- Na2CdI4 (Cmmm): DFT (PBEsol) B0 12 GPa
- As2 Ga1 In3 Sb2 (C2/m): r2SCAN+SOC volume per atom 25 Å³/atom
- Zr-Sn compound Zr3Sn (P6_3/mmc): DFT (r2SCAN) ρ 7.299 g/cc, mean nearest-neighbor separation 3.136 Å, lattice parameter a 6.313 Å, cell length c 5.172 Å, average nearest-neighbor distance at the 12-coordinate Zr site 3.162 Å
- calcium magnesium telluride (Ca3MgTe4) (P-43m): hybrid DFT (HSE06) calculated VBM–CBM gap 3.3 eV
- IrCu (P4/nmm): DFT-LDA (remark: without LO-TO splitting) maximum zone-center phonon frequency (no LO-TO splitting) 258 cm^-1
- Au1 Cl1 Cs4 I2 (P2/m): HISS calculated VBM–CBM gap 4.0 eV
- silver barium iridium hydride (AgBaIrH6) (F-43m): revTPSS formation enthalpy -0.2 eV per atom
- Pt-Rh-Al compound Pt2RhAl (P4/mmm): PET-OMat-S (machine-learned potential) wavenumber of the lowest-lying optical phonon at the Brillouin zone centre (negative if imaginary) 93.48 cm^-1
- zirconium manganese cobalt germanide (ZrMnCoGe) (F-43m): DFT (r2SCAN) calculated VBM–CBM gap 0.3 eV
- La-Ir-Ni compound LaIrNi (P-6m2): GAM B0 92 GPa
- Mn-Pt-Ni compound Mn2PtNi9 (P-3m1): SOGGA11 formation enthalpy -0.1 eV per atom
- Ge3 Sb2 Se2 Te4 (R3m): r2SCAN+rVV10 (remark: without LO-TO splitting) maximum zone-center phonon frequency (no LO-TO splitting) 196 cm^-1